Simulation summary

formula  space group  system  theory  result
CoAg3Cu2Sn6  P-3m1  -  DFT-LDA  electronic density of states near the Fermi level (within about 0.4 eV) 0.462 states/eV per atom
AuAg9In2  Cmmm  under uniaxial strain of +1.6% in the [100] direction  DFT (r2SCAN)  electronic density of states near the Fermi level (within about 0.4 eV) 0.282 states/eV per atom; longitudinal stress in uniaxial tension (+) or compression (−) 1.499 GPa
ordered Ta1.5Nb0.5C  P2/m  -  WC  electronic density of states near the Fermi level (within about 0.4 eV) 0.329 states/eV per atom
WMoAl10  P312  -1.5% uniaxial strain along [11-20]  DFT (PBEsol)  electronic density of states near the Fermi level (within about 0.4 eV) 0.182 states/eV per atom; elastic strain energy 2.630 meV per atom; longitudinal stress in uniaxial tension (+) or compression (−) -3.684 GPa